r²SCAN gives Pa7Tl [Fm-3m] a 6d-projected local density of states at the Fermi level per eV per protactinium atom of 0.51, a 5f-projected local density of states at the Fermi level per eV per protactinium atom of 1.21, a 6s-projected local density of states at the Fermi level per eV per thallium atom of 0.012 and a 6p-projected local density of states at the Fermi level per eV per thallium atom of 0.37.
r2SCAN+rVV10 gives RaPb5S6 [C2/m] an enthalpy of formation of -0.93 eV atom⁻¹.
r²SCAN gives PtAlO2 [P63/mmc] a first-neighbor distance r(Al–O) of 1.89 Å and a first-neighbor distance r(Pt–O) of 2.04 Å.
r2SCAN+rVV10 gives BaSe2F10 [C2/c] a density of states effective mass of holes of 8.5 m₀, an effective DOS N_v (T = 300 K) of 6.3e+20 cm⁻³ and an energy spacing of the two uppermost valence bands of 0.00 eV.
r2SCAN+rVV10 gives CrO3 [P21/c] a Bader partial charge averaged over Cr sites of 2.17 e and a Bader partial charge averaged over O sites of -0.72 e.
r²SCAN predicts that Ag2Au4Sb [I4/mmm] has a wavelength of the dip in reflectivity of 620 nm and a reflectance at the dip minimum of 66 %.
r²SCAN predicts that Li2AgBi [F-43m] has a total solar absorptance of an opaque surface of 55 %, a luminous transmittance of a 10 nm thick film of 35 % and an interband ε_2 averaged over 800–2500 nm of 18.
r²SCAN predicts that Zr2TiAg2 [Cmmm] has an unscreened Drude plasma energy of 3.17 eV, a minimum unscreened ħω_p over polarizations of 2.98 eV, a lowest-energy plasmon of 12.49 eV, a plasmonic FOM (−Re ε/Im ε) at 633 nm of 0.04, a total solar absorptance of an opaque surface of 37 % and a luminous transmittance of a 10 nm thick film of 16 %.
r²SCAN predicts that Mg16GaAl12 [R3m] has a Bader partial charge averaged over Mg sites of 1.38 e, a Bader partial charge averaged over Ga sites of -0.92 e and a Bader partial charge averaged over Al sites of -1.77 e.
r²SCAN gives Ba3NpTi2O9 [P-3m1] a m_e* of 1.30 m₀.
HSE predicts that MgAu2Sn [Cmcm] has a calculated band gap of 0.00 eV.
r2SCAN shifted to the HSE06 gap gives RbReO3S [P21/c] a refractive index n_c at 589 nm of 1.90, a b-axis refractive index at 589 nm of 2.02 and a RI (589 nm, ⊥ bc plane) of 2.20.